DFT results

O-site F dopant in low-density a-InGaZnO4 (5.24 g/cc), +1 charge state, F as fluoride coordinated to Ga (1.83 Å) and Zn (2.12 Å) / r²SCAN (remark: a learned potential made the glass) / highest harmonic LVM wavenumber of the defect in a rigid host 484 cm^-1 / Bader charge on that F atom -0.78 e